compound & symmetry & functional & result \\
\hline
monoclinic Ta3Bi7O18 & C2/m & DFT (r2SCAN) & per-atom electron population of the occupied Bi(6s) states 1.8; centre of gravity of the occupied Bi 6s states with respect to the top of the valence band -8.34 eV; per-atom electron population of the occupied Bi(6p) states 1.3; centre of gravity of the occupied Bi 6p states with respect to the top of the valence band -3.91 eV; per-atom electron population of the occupied Ta(5d) states 2.3; centre of gravity of the occupied Ta 5d states with respect to the top of the valence band -4.32 eV \\
triclinic C8H11Cl2O2PPd & P-1 & r2SCAN+rVV10 & per-atom electron population of the occupied P(3p) states 1.8; centre of gravity of the occupied P 3p states with respect to the top of the valence band -5.24 eV; per-atom electron population of the occupied O(2p) states 4.3; centre of gravity of the occupied O 2p states with respect to the top of the valence band -4.29 eV; per-atom electron population of the occupied Cl(3p) states 5.5; centre of gravity of the occupied Cl 3p states with respect to the top of the valence band -1.98 eV \\
Zn2InGaO5 & P63/mmc & DFT (r2SCAN) & per-atom electron population of the occupied Ga(4s) states 0.5; centre of gravity of the occupied Ga 4s states with respect to the top of the valence band -6.26 eV; per-atom electron population of the occupied Ga(4p) states 0.7; centre of gravity of the occupied Ga 4p states with respect to the top of the valence band -4.24 eV; per-atom electron population of the occupied O(2p) states 5.1; centre of gravity of the occupied O 2p states with respect to the top of the valence band -2.62 eV \\
monoclinic InZnRbBr4 & P2_1/m & r2SCAN+rVV10 & per-atom electron population of the occupied Rb(4p) states 6.0; centre of gravity of the occupied Rb 4p states with respect to the top of the valence band -9.87 eV; per-atom electron population of the occupied Zn(3d) states 10; centre of gravity of the occupied Zn 3d states with respect to the top of the valence band -6.02 eV; per-atom electron population of the occupied In(5s) states 2.0; centre of gravity of the occupied In 5s states with respect to the top of the valence band -2.02 eV \\
orthorhombic Ga3Zn3Ti2 & Pmmm & DFT (r2SCAN) & per-atom electron population of the occupied Ga(4p) states 2.7; band center ε_4p − E_F of occupied Ga states -3.81 eV \\
cubic Rh6Ta2B & Fm-3m & DFT (r2SCAN) & per-atom electron population of the occupied Ta(5d) states 3.6; band center ε_5d − E_F of occupied Ta states -3.59 eV; per-atom electron population of the occupied Rh(4d) states 8.2; band center ε_4d − E_F of occupied Rh states -3.42 eV; per-atom electron population of the occupied B(2p) states 2.4; band center ε_2p − E_F of occupied B states -5.60 eV \\
tetragonal In8FeY2 & P4/mmm & DFT (r2SCAN) & per-atom electron population of the occupied Y(4d) states 2.4; band center ε_4d − E_F of occupied Y states -2.32 eV; per-atom electron population of the occupied Fe(3d) states 6.8; band center ε_3d − E_F of occupied Fe states -2.55 eV; per-atom electron population of the occupied In(5s) states 1.1; band center ε_5s − E_F of occupied In states -5.73 eV \\
tetragonal Sn4InAg15 & P4/mmm & DFT (r2SCAN) & per-atom electron population of the occupied Ag(4d) states 9.8; band center ε_4d − E_F of occupied Ag states -5.04 eV; per-atom electron population of the occupied In(5s) states 1.4; band center ε_5s − E_F of occupied In states -5.94 eV; per-atom electron population of the occupied In(5p) states 2.5; band center ε_5p − E_F of occupied In states -3.34 eV \\
monoclinic Ga2PtRh3 & P2/m & DFT (r2SCAN) & per-atom electron population of the occupied Ga(4p) states 2.1; band center ε_4p − E_F of occupied Ga states -4.25 eV \\
triclinic VAgICl6 & P1 & r2SCAN+rVV10 & per-atom electron population of the occupied Cl(3p) states 5.3; centre of gravity of the occupied Cl 3p states with respect to the top of the valence band -3.02 eV \\
Ba2PdAu4Ga3 & P-4m2 & DFT (r2SCAN) & per-atom electron population of the occupied Ba(5p) states 6.0; band center ε_5p − E_F of occupied Ba states -13.50 eV; per-atom electron population of the occupied Pd(4d) states 9.5; band center ε_4d − E_F of occupied Pd states -2.15 eV; per-atom electron population of the occupied Au(5d) states 9.6; band center ε_5d − E_F of occupied Au states -4.81 eV \\
monoclinic C10H11F3O2S & P2_1 & r2SCAN+rVV10 & per-atom electron population of the occupied S(3p) states 2.7; centre of gravity of the occupied S 3p states with respect to the top of the valence band -4.83 eV; per-atom electron population of the occupied F(2p) states 5.2; centre of gravity of the occupied F 2p states with respect to the top of the valence band -6.23 eV \\
ZrTiSn & I4/mmm & DFT (r2SCAN) & per-atom electron population of the occupied Zr(4d) states 3.1; band center ε_4d − E_F of occupied Zr states -1.57 eV; per-atom electron population of the occupied Ti(3d) states 2.9; band center ε_3d − E_F of occupied Ti states -1.36 eV; per-atom electron population of the occupied Sn(5s) states 1.3; band center ε_5s − E_F of occupied Sn states -7.97 eV \\
monoclinic Pt6La2BSb & Cm & DFT (r2SCAN) & per-atom electron population of the occupied La(5d) states 1.9; band center ε_5d − E_F of occupied La states -3.20 eV; per-atom electron population of the occupied La(4f) states 0.2; band center ε_4f − E_F of occupied La states -2.44 eV; per-atom electron population of the occupied Pt(5d) states 9.0; band center ε_5d − E_F of occupied Pt states -3.41 eV \\
orthorhombic In9Ni4Pr11 & Cmmm & DFT (r2SCAN) & per-atom electron population of the occupied In(5p) states 2.1; band center ε_5p − E_F of occupied In states -1.78 eV \\
BaPb4Zr2Ti3O15 & Pm & DFT (r2SCAN) & per-atom electron population of the occupied Ba(5p) states 5.9; centre of gravity of the occupied Ba 5p states with respect to the top of the valence band -10.63 eV; per-atom electron population of the occupied Pb(6s) states 1.8; centre of gravity of the occupied Pb 6s states with respect to the top of the valence band -5.51 eV; per-atom electron population of the occupied Pb(6p) states 0.9; centre of gravity of the occupied Pb 6p states with respect to the top of the valence band -3.16 eV \\
Dion–Jacobson Ta2NdCsO7 & P4/mmm & DFT (r2SCAN) & per-atom electron population of the occupied O(2p) states 4.9; centre of gravity of the occupied O 2p states with respect to the top of the valence band -2.44 eV \\
hexagonal SnCdYb & P-62m & DFT (r2SCAN) & per-atom electron population of the occupied Sn(5s) states 1.3; band center ε_5s − E_F of occupied Sn states -7.97 eV; per-atom electron population of the occupied Sn(5p) states 3.4; band center ε_5p − E_F of occupied Sn states -2.71 eV \\
monoclinic AlNSeBr3 & P2_1/c & r2SCAN+rVV10 & per-atom electron population of the occupied Al(3p) states 1.0; centre of gravity of the occupied Al 3p states with respect to the top of the valence band -2.64 eV; per-atom electron population of the occupied N(2p) states 3.8; centre of gravity of the occupied N 2p states with respect to the top of the valence band -4.07 eV; per-atom electron population of the occupied Se(4p) states 3.0; centre of gravity of the occupied Se 4p states with respect to the top of the valence band -3.53 eV \\
monoclinic MnB2S4O16 & P2_1/c & r2SCAN+U & per-atom electron population of the occupied O(2p) states 4.8; centre of gravity of the occupied O 2p states with respect to the top of the valence band -3.88 eV \\
La2Rh3PtP4 & P-4m2 & DFT (r2SCAN) & per-atom electron population of the occupied Pt(5d) states 8.9; band center ε_5d − E_F of occupied Pt states -4.09 eV; per-atom electron population of the occupied P(3p) states 3.5; band center ε_3p − E_F of occupied P states -4.48 eV \\
AcNiPuS4 & P-1 & DFT (r2SCAN) & per-atom electron population of the occupied Pu(5f) states 5.2; centre of gravity of the occupied Pu 5f states with respect to the top of the valence band -1.32 eV; per-atom electron population of the occupied S(3p) states 4.6; centre of gravity of the occupied S 3p states with respect to the top of the valence band -3.27 eV \\
rhombohedral TiMn7Ca7SrO24 & R3m & r2SCAN+U & per-atom electron population of the occupied Mn(3d) states 4.8; centre of gravity of the occupied Mn 3d states with respect to the top of the valence band -4.48 eV; per-atom electron population of the occupied Ti(3d) states 2.0; centre of gravity of the occupied Ti 3d states with respect to the top of the valence band -3.85 eV; per-atom electron population of the occupied O(2p) states 5.1; centre of gravity of the occupied O 2p states with respect to the top of the valence band -2.74 eV \\
rhombohedral PuNp3Rb4Se8 & R-3m & r2SCAN+rVV10 & per-atom electron population of the occupied Pu(5f) states 5.3; centre of gravity of the occupied Pu 5f states with respect to the top of the valence band -1.03 eV; per-atom electron population of the occupied Se(4p) states 4.7; centre of gravity of the occupied Se 4p states with respect to the top of the valence band -2.86 eV \\